First-principles data

hafnium nickel phosphide (Hf2NiP) (P21/m), (10-1) slab, no spin | r2SCAN meta-GGA | surface energy γ 1.90 J/m2
Tl3OCl (P63/mmc), (10-10) surface | r2SCAN+rVV10 | surface energy γ 0.22 J/m2